* amorphous SiO2 with 4.1 OH per nm², O atom (in C4H11O2Si; bonded to H and Si; accepting an H bond from O, donating an H bond to O) of the adsorbed product of the step O-Si(nPr)(OMe)2* + H2O → O-Si(nPr)(OH)(OMe)* + MeOH (earlier: Si(nPr)(OMe)3 binds at O-H and loses OMe as MeOH), coverage 0.69 per nm²: PBEsol ΔSCF on r2SCAN+rVV10 geometries (remark: its lab check passed, but had no case like this; one small patch, and a learned potential made the glass; the surface is metastable, as it has a lower form; the product may have lower forms) oxygen 1s ionisation energy referred to the adsorbate-free surface's vacuum level after calibration against a single measured line 538.03 eV, ΔE$_{B}$(O 1s) relative to the substrate line -0.13 eV